First-principles data

When the reaction Ru(C6H6)(chd)* + O* → Ru(cyclo[CH2CHCHCHCHCH])(C6H6)* + OH* on Ru(0001) precovered with 7.5 O per nm² (1.59 nm² cell, chd: 1,3-cyclohexadiene) is calculated with harmonic transition-state theory on optB88-vdW//rev-vdW-DF2 (remark: the same calculation in rev-vdW-DF2 missed its lab check on clean surfaces' barriers; may be too fast, as any rise to the separated fragments isn't counted), the log10 of the forward rate constant in s⁻¹ (200 °C, per site at unit coverages) is 1.1, the log10 of the forward rate constant in s⁻¹ (300 °C, per site at unit coverages) is 3.2 and the log10 of the forward rate constant in s⁻¹ (400 °C, per site at unit coverages) is 4.7. When AlBr* → Al* + Br* on Mo(321) is calculated with harmonic transition-state theory on r²SCAN+rVV10//rev-vdW-DF2 (remark: the same calculation in rev-vdW-DF2 missed its lab check on barriers), the log10 of the forward rate constant in s⁻¹ (200 °C) is 11.1, the log10 of the forward rate constant in s⁻¹ (300 °C) is 11.3, the log10 of the forward rate constant in s⁻¹ (400 °C) is 11.4, the log10 of the backward rate constant in s⁻¹ (300 °C, per site at unit coverages) is 7.5 and the log10 of the reaction probability per collision from the gas (300 °C) is 0.0.